At the r2SCAN meta-GGA level, Zr3PdGa3 (space group C2/m) shows an elongation ratio of the Wulff shape of 1.09, an equilibrium morphology flatness of 1.05, an area fraction of the dominant facet family in the Wulff shape of 20 %, an average surface energy γ_avg of the Wulff particle of 1.691 J/m², a 5 nm particle formation energy of -0.480 eV per atom and a sphericity (Wulff construction) of 0.94.

At the r2SCAN meta-GGA level, Sc₂MgGa₂ (space group P4/mbm, no. 127) shows an elongation ratio of the Wulff shape of 1, an equilibrium morphology flatness of 1.02, an area fraction of the dominant facet family in the Wulff shape of 48 %, an average surface energy γ_avg of the Wulff particle of 1.306 J/m², a 5 nm particle formation energy of -0.366 eV per atom and a sphericity (Wulff construction) of 0.95.

According to r2SCAN+rVV10, BiZr4Te3 (space group Pmmn) has an elongation ratio of the Wulff shape of 1.02, an equilibrium morphology flatness of 3.641, an area fraction of the dominant facet family in the Wulff shape of 59 %, an average surface energy γ_avg of the Wulff particle of 0.53 J/m², a 5 nm particle formation energy of -0.757 eV per atom and a sphericity (Wulff construction) of 0.69.

According to r2SCAN meta-GGA, Hf3TiN2 (space group Amm2) has an elongation ratio of the Wulff shape of 1.03, an equilibrium morphology flatness of 1.02, an area fraction of the dominant facet family in the Wulff shape of 27 %, an average surface energy γ_avg of the Wulff particle of 2.243 J/m², a 5 nm particle formation energy of -1.093 eV per atom and a sphericity (Wulff construction) of 0.94.

According to r2SCAN meta-GGA, Zr₄PbC₂ (space group Cmcm, no. 63) has an elongation ratio of the Wulff shape of 1.04, an equilibrium morphology flatness of 1.001, an area fraction of the dominant facet family in the Wulff shape of 48 %, an average surface energy γ_avg of the Wulff particle of 1.58 J/m², a 5 nm particle formation energy of -0.467 eV per atom and a sphericity (Wulff construction) of 0.90.

According to r2SCAN+rVV10, Ti₂InN MAX phase has an elongation ratio of the Wulff shape of 1.22, an equilibrium morphology flatness of 1, an area fraction of the dominant facet family in the Wulff shape of 42 %, an average surface energy γ_avg of the Wulff particle of 1.913 J/m², a 5 nm particle formation energy of -1.041 eV per atom and a sphericity (Wulff construction) of 0.93.

According to r2SCAN+rVV10, WC-type MoC has an elongation ratio of the Wulff shape of 1.17, an equilibrium morphology flatness of 1, an area fraction of the dominant facet family in the Wulff shape of 32 %, an average surface energy γ_avg of the Wulff particle of 3.90 J/m², a 5 nm particle formation energy of 0.126 eV per atom and a sphericity (Wulff construction) of 0.96.

According to r2SCAN meta-GGA, Hf₃GaN (space group Cmcm, no. 63) has an elongation ratio of the Wulff shape of 1.08, an equilibrium morphology flatness of 1.04, an area fraction of the dominant facet family in the Wulff shape of 41 %, an average surface energy γ_avg of the Wulff particle of 2.08 J/m², a 5 nm particle formation energy of -0.859 eV per atom and a sphericity (Wulff construction) of 0.94.

At the r2SCAN meta-GGA level, Cu7Si2 (space group P-3m1) shows an elongation ratio of the Wulff shape of 1.02, an equilibrium morphology flatness of 1, an average surface energy γ_avg of the Wulff particle of 1.31 J/m², a 5 nm particle formation energy of 0.096 eV per atom and a sphericity (Wulff construction) of 0.97.

At the r2SCAN meta-GGA level, GdRhIn₂ (space group Cmcm, no. 63) shows an elongation ratio of the Wulff shape of 1.01, an equilibrium morphology flatness of 1.12, an area fraction of the dominant facet family in the Wulff shape of 38 %, an average surface energy γ_avg of the Wulff particle of 1.08 J/m², a 5 nm particle formation energy of -0.521 eV per atom and a sphericity (Wulff construction) of 0.95.

At the r2SCAN meta-GGA level, Ti3CSb (space group Cmcm) shows an elongation ratio of the Wulff shape of 1.25, an equilibrium morphology flatness of 1.189, an area fraction of the dominant facet family in the Wulff shape of 41 %, an average surface energy γ_avg of the Wulff particle of 1.61 J/m², a 5 nm particle formation energy of -0.573 eV per atom and a sphericity (Wulff construction) of 0.91.

At the r2SCAN meta-GGA level, Pt₃Ge (space group I4/mcm, no. 140) shows an elongation ratio of the Wulff shape of 1.08, an equilibrium morphology flatness of 1, an area fraction of the dominant facet family in the Wulff shape of 48.6 %, an average surface energy γ_avg of the Wulff particle of 1.42 J/m², a 5 nm particle formation energy of -0.137 eV per atom and a sphericity (Wulff construction) of 0.95.

According to r2SCAN meta-GGA, Ru5ZnSi4 (space group P4/mmm) has an elongation ratio of the Wulff shape of 1, an equilibrium morphology flatness of 1.064, an average surface energy γ_avg of the Wulff particle of 2.04 J/m², a 5 nm particle formation energy of -0.368 eV per atom and a sphericity (Wulff construction) of 0.93.

At the r2SCAN meta-GGA level, θ-TaN (space group P-6m2) shows an elongation ratio of the Wulff shape of 1.07, an equilibrium morphology flatness of 1, an area fraction of the dominant facet family in the Wulff shape of 20 %, an average surface energy γ_avg of the Wulff particle of 3.285 J/m², a 5 nm particle formation energy of -1.065 eV per atom and a sphericity (Wulff construction) of 0.98.

At the r2SCAN+rVV10 level, Sc₃ZrO (space group Cm, no. 8) shows an elongation ratio of the Wulff shape of 1.05, an equilibrium morphology flatness of 1.01, an average surface energy γ_avg of the Wulff particle of 1.565 J/m², a 5 nm particle formation energy of -1.046 eV per atom and a sphericity (Wulff construction) of 0.94.

At the r2SCAN+rVV10 level, CdAsP (space group I212121) shows an elongation ratio of the Wulff shape of 1.06, an equilibrium morphology flatness of 1.05, an area fraction of the dominant facet family in the Wulff shape of 51 %, an average surface energy γ_avg of the Wulff particle of 0.73 J/m², a 5 nm particle formation energy of 0.008 eV per atom and a sphericity (Wulff construction) of 0.933.

At the r2SCAN meta-GGA level, ScZr₅N₆ (space group C2/m, no. 12) shows an elongation ratio of the Wulff shape of 1, an equilibrium morphology flatness of 1, an average surface energy γ_avg of the Wulff particle of 1.586 J/m², a 5 nm particle formation energy of -1.821 eV per atom and a sphericity (Wulff construction) of 0.81.

At the r2SCAN meta-GGA level, Gd₂Mo₂O₇ (space group Fd-3m, no. 227) shows an elongation ratio of the Wulff shape of 1, an equilibrium morphology flatness of 1, an average surface energy γ_avg of the Wulff particle of 1.135 J/m² and a 5 nm particle formation energy of -2.727 eV per atom.

According to r2SCAN+rVV10, Cu₂PSe₃ (space group Imm2, no. 44) has an elongation ratio of the Wulff shape of 1.37, an equilibrium morphology flatness of 1.03, an area fraction of the dominant facet family in the Wulff shape of 44 %, an average surface energy γ_avg of the Wulff particle of 0.41 J/m², a 5 nm particle formation energy of -0.073 eV per atom and a sphericity (Wulff construction) of 0.90.

According to r2SCAN meta-GGA, AlRu₂O₆ (space group P321, no. 150) has an elongation ratio of the Wulff shape of 1, an equilibrium morphology flatness of 1.04, an average surface energy γ_avg of the Wulff particle of 1.514 J/m², a 5 nm particle formation energy of -1.583 eV per atom and a sphericity (Wulff construction) of 0.94.

At the r2SCAN meta-GGA level, La₃NiIr₂ (space group Pnma, no. 62) shows an elongation ratio of the Wulff shape of 1.12, an equilibrium morphology flatness of 1.1, an area fraction of the dominant facet family in the Wulff shape of 34.7 %, an average surface energy γ_avg of the Wulff particle of 0.93 J/m², a 5 nm particle formation energy of -0.450 eV per atom and a sphericity (Wulff construction) of 0.94.

At the r2SCAN meta-GGA level, LaIrO₄ (space group P2₁/c, no. 14) shows an elongation ratio of the Wulff shape of 1.23, an equilibrium morphology flatness of 1.18, an area fraction of the dominant facet family in the Wulff shape of 27 %, an average surface energy γ_avg of the Wulff particle of 0.953 J/m², a 5 nm particle formation energy of -1.952 eV per atom and a sphericity (Wulff construction) of 0.91.

At the r2SCAN meta-GGA level, ordered In₀.₅Ga₀.₅O (space group R-3m, no. 166) shows an elongation ratio of the Wulff shape of 1, an equilibrium morphology flatness of 1.88, an area fraction of the dominant facet family in the Wulff shape of 33 %, an average surface energy γ_avg of the Wulff particle of 0.836 J/m², a 5 nm particle formation energy of -1.551 eV per atom and a sphericity (Wulff construction) of 0.86.

At the r2SCAN meta-GGA level, Ti₄CN₂ (space group Cmcm, no. 63) shows an elongation ratio of the Wulff shape of 1.07, an equilibrium morphology flatness of 1.04, an area fraction of the dominant facet family in the Wulff shape of 43 %, an average surface energy γ_avg of the Wulff particle of 2.13 J/m², a 5 nm particle formation energy of -1.236 eV per atom and a sphericity (Wulff construction) of 0.90.

According to r2SCAN+rVV10, Pa₂Os₆B (space group Fm-3m, no. 225) has an elongation ratio of the Wulff shape of 1, an equilibrium morphology flatness of 1, an average surface energy γ_avg of the Wulff particle of 3.164 J/m², a 5 nm particle formation energy of -0.006 eV per atom and a sphericity (Wulff construction) of 0.97.

According to r2SCAN meta-GGA, NdBi₂O₄I (space group P4/mmm, no. 123) has an elongation ratio of the Wulff shape of 1, an equilibrium morphology flatness of 2.12, an area fraction of the dominant facet family in the Wulff shape of 37 %, an average surface energy γ_avg of the Wulff particle of 0.46 J/m², a 5 nm particle formation energy of -1.961 eV per atom and a sphericity (Wulff construction) of 0.85.

At the r2SCAN meta-GGA level, Dy₅AsS₅ (space group C2/m, no. 12) shows an elongation ratio of the Wulff shape of 1.01, an equilibrium morphology flatness of 1.098, an area fraction of the dominant facet family in the Wulff shape of 36 %, an average surface energy γ_avg of the Wulff particle of 0.66 J/m², a 5 nm particle formation energy of -2.144 eV per atom and a sphericity (Wulff construction) of 0.81.

At the r2SCAN+rVV10 level, ordered Ga₁.₇₅Al₀.₂₅O₃ (space group P-1, no. 2) shows an elongation ratio of the Wulff shape of 1.19, an equilibrium morphology flatness of 1.359, an area fraction of the dominant facet family in the Wulff shape of 40 %, an average surface energy γ_avg of the Wulff particle of 1.18 J/m², a 5 nm particle formation energy of -2.187 eV per atom and a sphericity (Wulff construction) of 0.82.

According to r2SCAN+rVV10, SmTiO3Cl (space group C2/m) has an elongation ratio of the Wulff shape of 1.02, an equilibrium morphology flatness of 1.507, an area fraction of the dominant facet family in the Wulff shape of 41 %, an average surface energy γ_avg of the Wulff particle of 0.66 J/m², a 5 nm particle formation energy of -3.349 eV per atom and a sphericity (Wulff construction) of 0.83.

According to r2SCAN+rVV10, CeMgPd (space group P-62m, no. 189) (remark: with most of the surface rearranged) has an elongation ratio of the Wulff shape of 1, an equilibrium morphology flatness of 1.08, an average surface energy γ_avg of the Wulff particle of 1.167 J/m² and a 5 nm particle formation energy of -0.343 eV per atom.

At the r2SCAN meta-GGA level, Heusler Ni₂TiGa shows an elongation ratio of the Wulff shape of 1, an equilibrium morphology flatness of 1, an average surface energy γ_avg of the Wulff particle of 1.879 J/m² and a 5 nm particle formation energy of -0.364 eV per atom.

According to r2SCAN meta-GGA, CoO₂ (space group P4₂/mnm, no. 136) has an elongation ratio of the Wulff shape of 1.3, an equilibrium morphology flatness of 1, an area fraction of the dominant facet family in the Wulff shape of 52 %, an average surface energy γ_avg of the Wulff particle of 1.434 J/m², a 5 nm particle formation energy of -1.015 eV per atom and a sphericity (Wulff construction) of 0.90.